Calculated properties

Task: estimate the ωB97M-V/SMD//B3LYP-D4 result for the Ti-N bond-breaking reaction in wet etching of an oxidized titanium nitride surface (modeled as the cluster Ti(OH)3-NHTi(OH)3) by aqueous H2SO4 (3 further explicit waters, etchant at 1 mol/L, its parts already together, a path on which the metal first binds the new group) (remark: this method missed its lab check; includes the metal's uptake of water; the metal may hold too few waters; forms with a further bridge, which can be much lower, were left out).
Answer: Gibbs free energy of the product complex relative to the separated reactants at 25 °C -155.1 kJ/mol

Task: estimate the HSE06 hybrid DFT result for Mo on Ga's site in zinc-blende GaAs (F-43m) (net spin 1 μB at charge 0 and 0 μB at charge -1) (remark: the spin is unsure; such energies were too low in their lab check).
Answer: vertical optical ionization energy, electron to the conduction band, initial charge state -1 0.18 eV, vertical emission energy for radiative hole capture at charge state -1 1.17 eV and E_abs for hole photoemission to the valence band from q = 0 (vertical) 1.30 eV

Q: What does binary-encounter-Bethe (BEB) theory on Hartree-Fock orbitals with an ωB97M-V threshold give for gaseous SiPh (name: phenylsilicon) (remark: not checked against measurements)?
A: The total electron-impact ionization cross section Q_ion(10 eV) is 1.20 Å².

Q: What does ωB97M-V//r2SCAN+rVV10 give for the reaction O-H* + ZnEt2 → O-ZnEt* + C2H6 (first ligand exchange) on amorphous HfO2 with an areal OH density of 6.7 groups/nm² (1.19 nm² cell) (remark: not checked against measurements; one patch of a glass that a learned potential made)?
A: The E_ads before reaction (negative = bound) is -1.10 eV, the reaction energy from separated reactants to separated products is -1.89 eV, the reaction energy ΔE, separated reactants → separated products, at the most favorable site found is -2.01 eV, the reaction energy from separated reactants to adsorbed products, before desorption is -2.22 eV and the desorption energy of the volatile product is 0.34 eV.

Task: estimate the r2SCAN meta-GGA result for Rh_i in amorphous Ga2O3 (charge +2, mean over cells' lowest sites) (remark: this method missed its lab check; a learned potential made the glass).
Answer: nearest-neighbor distance of Rh 1.94 Å

Task: estimate the HSE06-D3(BJ)//r2SCAN+rVV10 with a ωB97M-V cluster correction result for the etch step (*Si)2(*SiH)Si(NH2) + HCl(g) → (*Si)2(*SiH)SiCl + NH3(g) (HCl replacing NH2) on Si(100)-2×1 with each dimer capped by one NH2 and one H and all NH2 aligned along one side of the row (1.18 nm² cell) (remark: not checked against measurements).
Answer: reaction energy from separated reactants to separated products -0.71 eV, reaction energy from separated reactants to adsorbed products -0.97 eV and E_des of the gaseous product 0.26 eV

Q: What does HSE06 hybrid DFT give for substitutional Bi next to substitutional P in diamond-cubic germanium (Fd-3m, no. 227) (at the measured lattice, charge +1, spin 1/2, about Cs symmetry, nucleus: Ge with 3 Ge at 2.42 to 2.44 Å and 1 Bi at 2.70 Å, 4.52 Å from the atom with the most spin, mean of 2 alike) (remark: this charge is never the stable one; the isotropic part lacks core polarization)?
A: The isotropic component of the germanium-73 hyperfine tensor is -16.9 MHz and the ⁷³Ge anisotropic hf coupling A_aniso (A∥ = A_iso + 2A_aniso) is -4.56 MHz.

Task: estimate the PBEsol ΔSCF on r2SCAN+rVV10 geometries result for an I atom (in I3Ti; bonded to Ti, and to Rh of the surface) of reacted TiI4 (split into I3Ti (on Rh) and I (on Rh)) on pristine Rh(111) (coverage 1.01 per nm²) (remark: not checked against measurements; other products may be lower).
Answer: core-level I 3d5/2 binding-energy shift (relative to I bonded to Ti in gaseous titanium tetraiodide, after adding the adsorbate-free surface's work function) -1.37 eV

Task: estimate the HSE06 hybrid DFT result for Pt_i migration in hexagonal lanthanum oxide (P-3m1, no. 164) (path: the lowest for long-range travel within one plane, charge 0) (remark: a rival form or path lies close; not checked against measurements).
Answer: lowest principal value of the migration dipole tensor, P_saddle − ⟨P_ground⟩ with the ground state averaged over its orientations (positive when it dilates the lattice) -6.4 eV, intermediate principal value of the saddle-point elastic dipole tensor relative to the orientation-averaged ground state (positive = expansive) -2.2 eV and highest principal value of the activation elastic dipole tensor (saddle point minus orientation-averaged ground state, positive for expansion) 0.8 eV

Task: estimate the r2SCAN meta-GGA result for an O atom (bonded to 4 Zn; 3.13 Å from the defect) at an O vacancy (charge 0; the missing O was bonded to 2 In and 2 Zn; nearest metals In at 1.2 Å, Zn at 2.0 Å, In at 2.5 Å, Zn at 2.7 Å and Zn at 3.6 Å) in amorphous In-Zn oxide (In:Zn = 1:5) (remark: such values missed their lab check; a learned potential made the glass).
Answer: ¹⁷O quadrupole coupling C_Q (eQV_zz/h) -1.97 MHz and ηQ 0.25

Task: estimate the HSE06 hybrid DFT result for a Si dangling bond (backed by three Si, a model of the Pb1 centre) with As in place of the Si near the interface of Si4O5N2/Si(001) (1.1 Å into the Si from interface 2) (remark: one site in one model).
Answer: M_tot (spin) for charge state +2 0.00 μB, minimum bond length at the As atom (As–O bond), charge state +2 2.155 Å and intrinsic atomic orbital charge, As atom, q = +2 0.30 e

Task: estimate the r2SCAN+rVV10 result for the band of the Si-N stretch of NH2 bonded to Si (mixed with the motion of the slab's own bonds; 4 modes per cell) at the reacting site after the step N-H* + HfCl4 → N-HfCl3* + HCl on (101)-oriented alpha-cristobalite SiO2 with 4.9 surface NH2 sites per nm² (1.6 nm² cell) (remark: such values missed their lab check in r2SCAN+rVV10; one of several forms of this termination; the product may have lower forms).
Answer: lowest harmonic frequency in the band 869 cm⁻¹, maximum harmonic wavenumber among the band's modes 904 cm⁻¹, harmonic vibrational frequency for an electric field normal to the surface 895 cm⁻¹ and IR frequency in the harmonic approximation, with the E-field along the surface 882 cm⁻¹